According to optB88-vdW//r2SCAN+rVV10, phenylphosphonic acid adsorbed on amorphous SiO2 with 4.1 OH per nm² (1.45 nm² cell) (remark: not checked against measurements; one patch of a glass that a learned potential made; the slab has a lower form) has a molecular adsorption energy (negative if bound) of -1.89 eV.